Calculated properties

Crystal; Symmetry; System; Theory; Result; measured
Ga9Pd2Lu3; Immm, #71; -; DFT-PBEsol; "calculated density 9.50 g/cm^3; E_compound − E_competing phases 8 meV per atom; electronic DOS g(EF) 0.18 per eV per atom"; -
Mo8CdEu4Cs3O32; P1, #1; -; hybrid DFT (HSE06); calculated band gap 0.00 eV; -
InF3; R-3c, #167; -; DFT (r2SCAN); calculated direct gap Eg^dir 5.18 eV; band gap = 8.2 eV
Ga4Y2La; Immm, #71; -; DFT (r2SCAN); mean formation energy of a set of vacancies 2.13 eV; -
Ge4SeS3(001) slab; P-1, #2; -; r2SCAN+D4; surface energy 0.22 J/m2; -
NiAuSn2; P-3m1; (10-10) surface, no spin; DFT (r2SCAN); surface energy 0.93 J/m2; -
Mo2ZnO7; P2_1, #4; Ga on the Zn site; the study of a defect in HSE06 (with r2SCAN's lattice and size correction); "HSE06 defect acceptor level above the VBM 4.53 eV; deepest defect energy level above the VBM or below the CBM, whichever is closer (DFT-HSE06) 1.06 eV; dopant donor level below the CBM (HSE06) 1.06 eV"; -
HfSc3Si8(103) slab; Pmm2, #25; -; DFT (LDA); surface energy 1.78 J/m2; -
Nb3P(100) slab; P4_2/n, #86; -; DFT (r2SCAN); surface energy 2.46 J/m2; -
Dy6TlS4; Cmcm, #63; -; DFT (r2SCAN); cell volume per atom 23.3 A^3/atom; -
Ge2SiSe6(114) slab; I-42d, #122; -; r2SCAN+rVV10; surface energy 0.66 J/m2; -
ZnMg5N4; Pmmn, #59; Cl interstitial; the study of a defect (r2SCAN, against HSE06's band edges, with one trapped carrier's self-interaction removed); "formation energy of the defect with the Fermi level at mid-gap, under growth conditions that favour it 3.89 eV; interstitial E_f at EF = Eg/2 (elemental chemical potential) 1.27 eV"; -
InNi4Zr(210) slab; F-43m, #216; -; DFT (r2SCAN); surface energy 2.05 J/m2; -
In2S; R-3m, #166; -; r2SCAN+rVV10; cell volume per atom 24.6 A^3/atom; -
hexagonal HgO; -; -; r2SCAN+rVV10; calculated direct gap Eg^dir 1.72 eV; -
ZnAlAsSe; R3m; Ni on Al's site; r2SCAN, against HSE06's band edges; "acceptor level above the VBM 1.01 eV; deepest defect energy level (above the VBM or below the CBM, whichever is closer) 1.01 eV"; -
Cd2TeSe; P-4m2; interstitial I; r2SCAN+rVV10; "V(host + one I atom) − V(host) 34.6 Å³; change in total magnetic moment of the cell on adding one I atom 1 μB"; -
Hf2Cs2O5; C2/m, #12; -; DFT (r2SCAN); "elastic shear modulus 26 GPa; E-modulus 69 GPa"; -
Zr2N(001) slab; I4_1/amd, #141; slab: large; the study of adsorption in BEEF-vdW (on RPBE's structures); BEEF-vdW ensemble spread of the H* binding energy 0.08 eV; -
BiSeS5; P1; -; r2SCAN+rVV10; "elastic shear modulus 6 GPa; E-modulus 15 GPa"; -
GaNiGe; F-43m, #216; -; DFT (r2SCAN); compression modulus 121 GPa; -
TiSr3O5; I4/mcm, #140; -; hybrid DFT (HSE06); calculated band gap 4.61 eV; -
SnTiO4; P-42_1m, #113; -; hybrid DFT (HSE06); magnetization M 0.00 μB/atom; -
La2H3P3O9; Pnma, #62; -; DFT (r2SCAN); "hole polaron level above the VBM 2.84 eV; STH binding energy 1.151 eV"; -
Ti6CN; P-31c, #163; isolated Zn impurity; DFT (r2SCAN); "enthalpy of dissolution per Zn atom 1.48 eV; enthalpy of solution of Zn at saturation 2.10 eV; Zn solute misfit volume ΔV 11.8 Å³"; -
AuLiI4; P2_1/c, #14; -; hybrid DFT (HSE06); calculated band gap 1.17 eV; -
BeNb3C; Cmcm, #63; -; DFT (r2SCAN); specific surface energy of the easiest face in its most favourable termination 2.56 J/m2; -
Nb2S; P4/nmm, #129; -; DFT (r2SCAN); magnetization M 0.00 μB/atom; -
Cu2LaNaP2; P-3m1, #164; -; r2SCAN+rVV10; "calculated density 5.21 g/cm^3; E_compound − E_competing phases -14 meV per atom; cohesive energy 4.28 eV/atom; electronic DOS g(EF) 0.11 per eV per atom"; -
SnHgLi2Te4; I-42m, #121; -; HSE06+D3; "calculated direct gap Eg^dir 1.36 eV; calculated electronic band gap Eg with SOC included 1.05 eV; calculated density 5.76 g/cm^3; E_compound − E_competing phases 27 meV per atom"; -
LuYO3; P3m1; -; an optimally tuned hybrid (PBE-based, with a spin-orbit correction); calculated optimally tuned hybrid-functional separation between the lowest direct gap and the fundamental gap 0.00 eV; -
Ca26MgF54; Fm-3m; -; DFT (r2SCAN); "calculated density 3.24 g/cm^3; E_compound − E_competing phases 11 meV per atom; cohesive energy 5.48 eV/atom"; -